Within PBEsol, the band of the O-H stretch of weakly hydrogen-bonded OH bonded to Si (one mode per cell) at the reacting site after the step O-MoCl4* + H2O → O-MoCl3(OH)* + HCl (earlier: MoCl5 binds at O-H and loses Cl as HCl) on SiO$_{2}$(101) (α-cristobalite, 4.9 single silanols/nm²) (cell covering 1.6 square nanometres) (remark: not checked against measurements; the product may have lower forms) is found to have an infrared intensity (per cell, field normal to the surface) of 120 km/mol.
Within PBEsol, the band of the twist of BH2 bonded to Ge and Si (mixed with the Ge-B stretch of BH2 bonded to Ge and Si; the higher in wavenumber of 2 such; one mode per cell) at the reacting site after the step BH3(g) + H* → BH2* + H2(g) (at a surface Ge atom next to Si) on Si(001)-(2×1) surface covered with adsorbed hydrogen (cell covering 2.4 square nanometres) (remark: not checked against measurements; the product may have lower forms; rough, from few k-points) is found to have an infrared intensity (per cell, summed over both in-plane directions) of 290 km/mol.